Simulation summary

crystal & space group & system & theory & remark & result \\
\hline
Ag2MgSiS4 & I-4 & F on S's site & HSE06 & - & transition level (+/−) above Ev 2.17 eV; transition level (+/−) below Ec 0.76 eV \\
Al4C2SeS & I-4 & V_S & HSE06 & further charges may be stable & double donor level (2+/+) above Ev 1.48 eV; double donor level (2+/+) below Ec 0.81 eV; donor level (+/0) above Ev 1.63 eV; donor level (+/0) below Ec 0.65 eV \\